At the GGA-PBEsol level, a (11-20) slab of scandium aluminate in R3c, #161 (5.1 Å film) shows a valence band maximum below the vacuum level of 6.4 eV.
At the GGA-PBEsol level, a (010) slab of AgNi3Zn4 in Cmmm, #65 (18.0 Å film) shows a work function φ of 4.5 eV.
According to rev-vdW-DF2, GST124 in R-3m, #166 has a density of states within about 0.4 eV of the Fermi energy of 0.442 states/eV per atom.
According to revPBE, Sr3Zn6AsP2Sb3 in P31m has an average volume per atom of 26 Å³ per atom.
According to LDA, a (100) slab of CMo2Si in Pmn2_1, #31 (8.9 Å film) has a density of states within about 0.2 eV of the Fermi energy of 0.762 states/eV per atom.
According to GGA-PBE, a (100) slab of B27 titanium monosilicide (16.1 Å film) has a density of states within about 0.2 eV of the Fermi energy of 0.492 states/eV per atom.
At the r²SCAN level, a Sn dopant on an In site (Sn_In) in ε-Au3In (25% Sn) shows a density of states within about 0.4 eV of the Fermi energy of 0.307 states/eV per atom.
According to GGA-PBEsol, Cd2Mg2SSe5Zn2 in P3m1, #156 (remark: doubtful: it includes the strain energy of another functional's geometry) has an E_f of -0.8 eV/atom.
According to GGA-PBEsol, Ge2HfSi4Ta2 in C222, #21 has an average volume per atom of 15 Å³ per atom.
At the r²SCAN level, the (001) surface of Ti2Ag in I4/mmm (11.8 Å film) (remark: doubtful: it includes the strain energy of another functional's geometry) shows a surface energy of 2.9 J/m2.
At the GGA-PBE level, a (100) slab of ruthenium monophosphide in Pnma, #62 (11.0 Å film) shows a calculated VBM–CBM gap of 0.0 eV.
According to rev-vdW-DF2, 2H-tungsten ditelluride has an electron band mass of 0.42 m_0.